At the DFT (PBEsol) level, a (110) superlattice of perovskite SrTiO3 and SrZrO3 (2 and 2 cation planes in turn, stress-free, space group Pc, pseudocubic axes a ≤ b, single domain at 0 K and fixed strain) (remark: the same calculation in r2SCAN+rVV10 missed its lab check; the cell is polar, so this may be a frozen ferroelectric's response; omits the quantum motion that keeps real SrTiO3 non-polar) shows a cross-plane relative permittivity εr between applied fields of ±1 MV/cm of 80.9, a field-induced out-of-plane polarization at 1 MV/cm of 7.07 μC/cm2 and a Wst (1 MV/cm, E ⊥ layers) of 3.48 J/cm³. According to DFT-LDA, a BaTiO3-based perovskite alloy with 4 La on the Ba sublattice and 4 Sc on the Ti sublattice per 8 formula units (one special quasirandom structure, stress-free, SG Cc, pseudocubic axes a ≤ b ≤ c, single domain, 0 K, clamped) (remark: the same calculation in r2SCAN+rVV10 missed its lab check; the field probably drives it into or near another form; the cell is polar, so this may be a frozen ferroelectric's response) has a dielectric constant along b between fields of ±1 MV/cm of 111, a polarization change ΔP along b under a field of 1 MV/cm applied in the stiffer sense of 4.42 μC/cm2, a Wst (1 MV/cm, E ∥ b, stiffer sense) of 2.15 J/cm³, an electric-field-induced polarisation under 1 MV/cm in the more polarisable sense of the b axis of 15.12 μC/cm2 and a b-axis energy storage density (ESD) at 1 MV/cm in the softer sense of 8.91 J/cm³. According to DFT-LDA, anatase TiO2 co-doped with 1 V on Ti and 1 N on O sites per 16 formula units (minimum-energy configuration found, unstressed, SG Pm, ideal anatase axes a ≤ b, single-domain, T = 0 K, clamped strain) (remark: the same calculation in r2SCAN+rVV10 missed its lab check) has a dielectric constant along b between fields of ±1 MV/cm of 50.8, a polarization change ΔP along b under a field of 1 MV/cm applied in the stiffer sense of 4.40 μC/cm2, a Wst (1 MV/cm, E ∥ b, stiffer sense) of 2.20 J/cm³, an electric-field-induced polarisation under 1 MV/cm in the more polarisable sense of the b axis of 4.42 μC/cm2 and a b-axis energy storage density (ESD) at 1 MV/cm in the softer sense of 2.21 J/cm³.